{"compound": "tetragonal CaPt2Ge2(101)", "space_group": "P4/nmm", "method": "r2SCAN+rVV10", "vacuum work function [eV]": 3.34}
{"compound": "monoclinic La2Ru2Al(110)", "space_group": "C2/c", "method": "r2SCAN", "vacuum work function [eV]": 2.33}
{"compound": "hexagonal Pt2Si3(0001)", "space_group": "P6_3/mmc", "method": "r2SCAN", "vacuum work function [eV]": 4.34}
{"compound": "rhombohedral KZrSe2(10-14)", "space_group": "R-3m", "method": "PBE", "vacuum work function [eV]": 2.91}
{"compound": "trigonal ScZr2Po3Te3(0001)", "space_group": "P-31m", "method": "r2SCAN+rVV10", "vacuum work function [eV]": 5.41}
{"compound": "monoclinic PrFeSi2(100)", "space_group": "P2_1/m", "method": "r2SCAN", "vacuum work function [eV]": 3.01}
{"compound": "Th3Ga4", "space_group": "P-4m2", "system": "(001) surface", "method": "PBE", "vacuum work function [eV]": 2.62}
{"compound": "monoclinic RaBaPt2Si2(101)", "space_group": "P2_1", "method": "r2SCAN", "vacuum work function [eV]": 2.03}